{"formula": "Sn2GePb", "sg": "P-6m2", "case": "+0.8% equibiaxial strain in (10-10)", "xc": "DFT (PBEsol)", "calculated band gap [eV]": 0.0}
{"formula": "Li9NSe3", "sg": "Pm-3m", "xc": "DFT (r2SCAN)", "volume [Å³/atom]": 14}